DFT results

Calculations on the neutral W vacancy in Y₃WO₇ (C222₁) (44-site supercell) with r²SCAN yield an electronic DOS in a window of about ±0.4 eV centered on the Fermi energy of 0.369 states/eV per atom. With rMS-RPBEl, we obtain for Co substituting for Pt (next to 3 Al and 6 Hf) in HfPtAl (P-62m) (1 in 9) an electronic DOS in a window of about ±0.4 eV centered on the Fermi energy of 0.360 states/eV per atom. With SevenNet-0 (machine-learned potential), we obtain for InTeS (Cmcm) (remark: doubtful: it relaxed to a cell whose proportions differ from the given one's by over 8%) a cell volume per atom of 28.3 Å3/atom. Calculations on Mg₂Sc₂Au₂AgZn (P4̄m2) with SOGGA11 yield an electronic DOS in a window of about ±0.4 eV centered on the Fermi energy of 0.516 states/eV per atom. Calculations on Ba₂Ag₃In₆ (P6̄2m) with PET-OMAD-S (machine-learned potential) yield a B0 of 45 GPa. Calculations on N at the B position in AlB2-type PuB₂ (substitution level 1/24) with r²SCAN (remark: not the ground state; doubtful: it includes the strain energy of another functional's geometry) yield a substitution energy of -0.13 eV. With r²SCAN+rVV10, we obtain for the (001) surface of ZnVO3 (P-1) (10.0 Å film) an ionization potential (IP) of 5.30 eV. Calculations on SrPdGa₂Si (C2) with GGA-PBEsol yield a Debye characteristic temperature from elastic data of 304.8 K. With HSE, we obtain for the (110) face of PdCuAl₂ (Fm3̄m) (slab thickness = 10.6 Å) a workfunction of 4.76 eV. With HSE, we obtain for CdAs₂ (P4₁2₁2) a heat of formation of -0.16 eV/atom. As measured, CdAs2 (tetragonal, I4122) has a formation enthalpy of -17.5 kJ/mol (298 K). Calculations on Sb substituting for Ge in Rb2CdGe (Cmcm) (1 in 8) with GGA-PBEsol (remark: doubtful) yield a substitution energy of -0.85 eV. With r²SCAN, we obtain for Ag substituting for Ir in Mg3Ir3ZnGa2 (P-62m) (1 in 9) a substitution energy of 1.14 eV. With HSE, we obtain for the neutral O vacancy (3-fold site) in YWO₄ (C2/c) (24-atom simulation cell, with respect to the elemental phases) (remark: doubtful: it includes the strain energy of another functional's geometry) an E_form of 4.85 eV. Calculations on W at the Mo position (8-fold site) in TaMo₄ (I4/mmm) (substitution level 1/20) with r²SCAN yield an electronic DOS in a window of about ±0.4 eV centered on the Fermi energy of 0.438 states/eV per atom. Calculations on a neutral Ga vacancy (site 1 of 3) in Ga3Al3P5Sb (P3m1) (36-atom cell) with r²SCAN yield a mean outward NN displacement Δr around the defect of -0.069 Å and a largest displacement of a host atom of 0.174 Å. Calculations on Sr4RhPt (C2/c) with vdW-DF2 (remark: doubtful: it includes the strain energy of another functional's geometry) yield a heat of formation of -0.69 eV/atom. Calculations on the (010) face of PbSnSSe (Cm) (slab thickness = 18.8 Å) with r²SCAN yield a calculated band gap of 0.93 eV. With DD-r²SCANH, we obtain for Sr₃TiO₅ (I4/mcm) a calculated largest energy gap near the Fermi level of 5.764 eV and a calculated HOMO-LUMO energy gap ΔEHL of 5.764 eV. With PET-MAD-S 1.6 (machine-learned potential), we obtain for the neutral Mg vacancy in MgSc₂Sn₂ (P4/mbm) (30-atom simulation cell, with respect to the elemental phases) an E_form of 1.11 eV. Calculations on a sheet of Zr2TiPdTe8 (Pm) (2 layers) with r²SCAN yield an electronic DOS in a window of about ±0.2 eV centered on the Fermi energy of 0.288 states/eV per atom. With HSE, we obtain for the (010) face of Pb₅Se₃Te₂ (Immm) (slab thickness = 6.3 Å) an ionization potential (IP) of 4.61 eV. With r²SCAN, we obtain for the (100) face of Pt₂Pd₂Ni₅ (C2/m) (slab thickness = 10.4 Å) a net spin moment of 0.62 μ_B/atom. With HISS, we obtain for TiCu₂ (Cmcm) a calculated band gap of 0.00 eV. Calculations on Cd at the Ca position in CaMgY₂Au₄ (R3̄m) (substitution level 1/4) with vdW-DF2 yield an electronic DOS in a window of about ±0.4 eV centered on the Fermi energy of 0.566 states/eV per atom. With r²SCAN+SOC, we obtain for the (112̄0) face of In₂Ga₂PSb₃ (R3̄m) (slab thickness = 4.0 Å) (remark: doubtful: it includes the strain energy of another functional's geometry) a surface energy of 0.25 J m-2. Calculations on the (101̄0) face of Y₃Au₅ (P6̄2m) (slab thickness = 6.3 Å) with N12 (remark: doubtful: it includes the strain energy of another functional's geometry) yield a surface energy of 1.23 J m-2. Calculations on the (110) face of HfIrCoAl (F4̄3m) (slab thickness = 8.7 Å) with vdW-DF-cx yield a workfunction of 4.05 eV. Calculations on Au₃Sn₂Bi (P2₁/m) with r²SCAN yield a cell volume per atom of 23.9 Å3/atom. Calculations on the (010) surface of Ba3Ga2Ge2 (Immm) (5.0 Å film) with r²SCAN yield a workfunction of 2.31 eV. Calculations on Ba2Zn2SeS3 (Pm) with GGA-PBEsol yield a B0 of 29 GPa. With GGA-PBEsol, we obtain for the (112̄0) face of La₂Pt₃NiIn₂ (P3m1) (slab thickness = 11.4 Å) a surface energy of 1.15 J m-2. Calculations on Co2Ge3O8 (C2/m) with GGA-PBEsol yield a net spin moment of 0.46 μ_B/atom.